Simulation summary

compound	symmetry	case	functional	remark	result
lisiguangite (PtCuBiS<sub>3</sub>)	-	electron carriers	HSE06 + spin-orbit coupling	-	thermopower at 600 K for a doping level of 1e+18 cm⁻³ -573 μV K⁻¹; thermopower at 600 K for a doping level of 1e+19 cm⁻³ -377 μV K⁻¹; thermopower at 600 K for a doping level of 1e+20 cm⁻³ -199 μV K⁻¹; thermopower at 600 K for a doping level of 1e+21 cm⁻³ -93 μV K⁻¹
Pd<sub>2</sub>CsF<sub>5</sub>	Imma	at T = 300 K	r2SCAN	-	50% thermal conductivity accumulation frequency 36 1/cm; 90% thermal conductivity accumulation frequency 259 1/cm
Al<sub>4</sub>Zr<sub>2</sub>C<sub>5</sub>	R-3m	at T = 300 K	r2SCAN	-	median free path of the heat carriers 35 nm; median phonon group velocity (heat-carrying modes) 3.9 km s⁻¹; median phonon lifetime (heat-carrying modes) 9.7 ps
GaBa<sub>2</sub>Te<sub>4</sub>	P2<sub>1</sub>/m	-	r2SCAN+rVV10	has imaginary modes	maximum imaginary frequency in the phonon spectrum (given as negative) -111 1/cm; largest phonon frequency in the Brillouin zone 230 1/cm